First-principles data

Task: estimate the r2SCAN result for the (10-10) surface of TiAl2 (space group P63/mmc) (13.2 Å film).
Answer: surface energy σ 1.65 J m-2

Q: What does r²SCAN+D3(BJ) give for the (11-20) surface of VB3 (space group R-3m) (4.4 Å film)?
A: The surface energy σ is 3.65 J m-2.

Q: What does PBEsol give for a (100)-oriented tetragonal Ge2La2NSc2 surface (space group I4/mmm) (d_slab = 10.9 Å)?
A: The surface energy σ is 1.43 J m-2.

Task: estimate the PBEsol result for a (11-20)-oriented trigonal AlC2Ta2Zr3 surface (space group P3m1) (d_slab = 4.7 Å).
Answer: surface energy σ 2.47 J m-2

Q: What does vdW-DF-cx give for a (001)-oriented tetragonal AuTi2 surface (space group I4/mmm) (d_slab = 11.1 Å)?
A: The surface energy σ is 3.02 J m-2.

Task: estimate the SevenNet-0 (machine-learned potential) result for the (10-10) surface of Ca3Pd2In3Ge (space group P-62m) (6.6 Å film).
Answer: surface energy σ 0.62 J m-2

Task: estimate the SevenNet-0 (machine-learned potential) result for a (100)-oriented tetragonal Al3CoRu2 surface (space group P4/nmm) (d_slab = 6.2 Å).
Answer: surface energy σ 2.28 J m-2

Q: What does HSE06 give for the (100) surface of Cs2AuH5 (space group I4mm) (9.3 Å film)?
A: The surface energy σ is 0.14 J m-2.

Task: estimate the LDA+U result for a (110)-oriented monoclinic O8Pb2Ti3 surface (space group C2/m) (d_slab = 16.0 Å) (remark: doubtful: it includes the strain energy of another functional's geometry).
Answer: surface energy σ 0.87 J m-2

Task: estimate the HSEsol result for a (110)-oriented monoclinic ordered Hf0.5Ti0.5Ge2 surface (space group C2/m) (d_slab = 11.8 Å) (remark: doubtful: it includes the strain energy of another functional's geometry).
Answer: surface energy σ 1.40 J m-2

Task: estimate the PET-OMAD-S (machine-learned potential) result for a (100)-oriented tetragonal Br2CdCl2Rb2 surface (space group I4/mmm) (d_slab = 10.4 Å).
Answer: surface energy σ 0.15 J m-2

Task: estimate the PET-MAD-S 1.6 (machine-learned potential) result for the (100) surface of Zn7Al (space group I4/mmm) (5.8 Å film).
Answer: surface energy σ 1.08 J m-2

Task: estimate the HSE06 result for a (110)-oriented tetragonal FeRh2Ti3 surface (space group P4/mmm) (d_slab = 8.2 Å) (remark: doubtful: it includes the strain energy of another functional's geometry).
Answer: surface energy σ 2.39 J m-2

Q: What does r2SCAN give for a (11-20)-oriented trigonal Pd2PtSe3Te3 surface (space group P3m1) (d_slab = 7.8 Å)?
A: The surface energy σ is 0.73 J m-2.

Q: What does HSE06 give for a (110)-oriented tetragonal ordered BaSe0.5Te0.5 surface (space group P4/mmm) (d_slab = 6.8 Å)?
A: The surface energy σ is 0.25 J m-2.

Task: estimate the r2SCAN result for a (001)-oriented orthorhombic AuO3Ra2 surface (space group Immm) (d_slab = 20.1 Å) (remark: doubtful).
Answer: surface energy σ 0.52 J m-2